DFT results

orthorhombic LiNa3Cl4 (Imm2, orthorhombic); r²SCAN; avg. distance from Na to its 5 NNs: 2.721 Å